Calculated properties

formula  case  theory  remark  base-10 logarithm of the reaction probability per incident gas molecule at 300 °C, if not blocked by the layer
loss of one Br atom from adsorbed MoBr₄ to the Mo(110) surface, leaving MoBr₃* and Br*, at a NH precoverage of 10.7 per nm²  periodic surface cell of 1.12 square nanometres  harmonic transition-state theory on RPBE//rev-vdW-DF2  may be too fast, as any rise to the separated fragments isn't counted  -0.9
reaction Ru(dmbd)(CO)3* → Ru(CH3C(CH2)C(CH2)CH2)(CO)3* + H* on Ru(10-15) precovered with 1.2 dmbd per nm²  1.69 nm² cell, dmbd: 2,3-dimethylbutadiene  harmonic transition-state theory on optB88-vdW//rev-vdW-DF2  the same calculation in rev-vdW-DF2 missed its lab check on clean surfaces' barriers; may be too fast, as any rise to the separated fragments isn't counted  0.0